First-principles data

Compound & System & Functional & Remark & Result \\
\hline
Si dangling bond with C, C, N back bonds plus an extra F, near the interface of nitrided SiO2 and 4H-SiC(11-20) & distance 0.7 Å from interface 1 into 4H-SiC & r²SCAN & one site in one model; the site was built around H, so may be tight; a lower structure may be missing; not checked against measurements & E_bind(F) w.r.t. F_i 6.8 Å into 4H-SiC, positive if bound, EF at VBM(4H-SiC) 6.14 eV; binding energy of F (positive for bound) referenced to the F interstitial 6.8 Å deep in 4H-SiC, EF at midgap of 4H-SiC 6.83 eV; binding energy (positive if bound) relative to interstitial F 6.8 Å into the 4H-SiC, Fermi level at the CBM of 4H-SiC 5.29 eV \\
α-cristobalite SiO2(101) surface with 4.9 single silanol groups/nm² & reaction O-Ti(C5H5)(NMe2)2* + H2O → O-Ti(C5H5)(NMe2)(OH)* + HNMe2 (co-reactant's ligand exchange; following O-H* + TiCp(NMe2)3 → O-Ti(C5H5)(NMe2)2* + HNMe2; the grafted Ti is bonded to one O of the surface), computational cell spanning 1.63 nm^2 & transition-state theory on r2SCAN+rVV10 & this method missed its lab check on barriers; a higher saddle may lie on the way; a lower path may exist & log10(k/s⁻¹) from the adsorbed state at 300 °C 6.3; log10(k/s⁻¹) from the adsorbed state at 400 °C 7.3 \\